Calculations on Mo on In's site next to interstitial F in bixbyite In2O3 (Ia-3) (charge 0, spin 1, on the In site with 6 O at a mean 2.19 Å, about C1 symmetry, nucleus: In with 6 O at 2.13 to 2.22 Å, 3.35 Å from the atom with the most spin) with r2SCAN on HSE06 geometries (remark: rough, as it's sensitive to the k-mesh; the isotropic part lacks core polarization) yield an isotropic part of the ¹¹⁵In hyperfine interaction of 104 MHz and a ¹¹⁵In dipolar hyperfine coupling T (A∥ = A<sub>iso</sub> + 2T) of 1.10 MHz.
With hybrid DFT (HSE06), we obtain for Tc on Ga's site in InGaZnO4 (P2/m) (Ga and Zn ordered in rows, charge 0, spin 2, about Cs symmetry, nucleus: In with 6 O at 2.15 to 2.29 Å, 3.77 Å from the atom with the most spin) (remark: the isotropic part lacks core polarization) an isotropic part of the ¹¹⁵In hyperfine interaction of 9.83 MHz and a ¹¹⁵In dipolar hyperfine coupling T (A∥ = A<sub>iso</sub> + 2T) of 0.72 MHz.